At the RPA@r2SCAN level, In (Fm-3m) shows a ΔE relative to I4/mmm of -1.11 meV atom⁻¹.